Simulation summary

When KSr3Ir8 (No. 155) is calculated with r2SCAN meta-GGA, the magnetization M is 0.00 Bohr magnetons per atom.

We ran r2SCAN+rVV10 on TlLaO2 (No. 166) and found that its volumetric mass density is 8.22 g/cm^3, its decomposition energy (negative if stable) is 116 meV per atom and its cohesive energy Ec is 5.55 eV/atom.